Computed values

Compound, Space group, Method, ΔH_f [eV per atom]
CaLiIn5, P4/mmm, AM05, -0.25